La-doped monoclinic Hf$_{0.5}$Zr$_{0.5}$O$_{2}$ (P21/c) with La on 6.25% of cation sites and charge-compensating vacancies on 1.56% of O sites, clamped to the polar phase's (001) plane at -3% biaxial strain, in its own lowest orientation, one quasi-random Hf15Zr15La2O63 cell by r²SCAN+rVV10 => average Bader charge of La 2.12 e, average Bader charge of Hf 2.71 e, average Bader charge of Zr 2.67 e, average Bader charge of O -1.35 e